InGa2P3 (010) (space group Imm2, orthorhombic), 5.9 Å film
functional: HSE06@PBE
electron affinity: 4.95 eV

tetradymite-type Bi2Se2Te, isolated sheet, 3 layers
functional: r²SCAN+rVV10
electron affinity: 4.79 eV

CdSb2 (100) (space group Pna21, orthorhombic), 5.7 Å film
functional: PBE
electron affinity: 3.50 eV

AlInGa4P4As2 (010) (space group Cm, monoclinic), 5.9 Å film
functional: PBEsol
electron affinity: 5.15 eV

Al3PAs2 (11-20) (space group P3m1, trigonal), 6.0 Å film
functional: PBE
electron affinity: 5.05 eV

HfSe2 (space group P21/c), (001) surface, 9.7 Å film
functional: PBE
electron affinity: 4.24 eV

Ga5P2As3 (space group R3m), (11-20) surface, 5.9 Å film
functional: PBEsol+D3
electron affinity: 4.85 eV

Sn2PtS3Se3 (space group Cm, monoclinic), isolated sheet, 2 layers
functional: HSEsol
remark: doubtful
electron affinity: 4.79 eV

HfSSe (space group P3m1, trigonal), isolated sheet, 2 layers
functional: PBE+rVV10L
electron affinity: 5.09 eV

PtSeTe (space group P3m1), (11-20) surface, 3.9 Å film
functional: PBE
electron affinity: 4.14 eV

beta-RuP4 (space group P-1), (010) surface, 13.2 Å film
functional: PBEsol
electron affinity: 5.10 eV

Bi2OS2 (space group P4/nmm, tetragonal), isolated sheet, 1 layer
functional: PBE+D3(BJ)
electron affinity: 4.06 eV